DFT results

crystal; symmetry; method; largest ω_LO among the polar modes [cm-1]
YPSe4; P-1; r2SCAN and r2SCAN+rVV10; 481
monoclinic Mg3Nb2O8; No. 12; r2SCAN; 881
orthorhombic C2H6N4O4PRb; No. 43; r2SCAN and r2SCAN+rVV10; 3564
Sr5Ge2N6; C2/c; r2SCAN; 757
orthorhombic As2Ba2Mg; No. 72; r2SCAN and r2SCAN+rVV10; 291
rhombohedral FeO24P6Sb3; No. 146; r2SCAN+U and HSE06; 1284
monoclinic F3Nb2O2; No. 15; r2SCAN and HSE06; 788
NaH2PO4·H2O; Pna21; r2SCAN; 3655
cubic ordered In1.5Ga0.5O3; No. 206; r2SCAN; 626
CuS2O7; P-1; r2SCAN and HSE06; 1381
Ag3AuSe2; I4132; r2SCAN; 214
Ca11Mn2N10; Cm; r2SCAN and HSE06; 886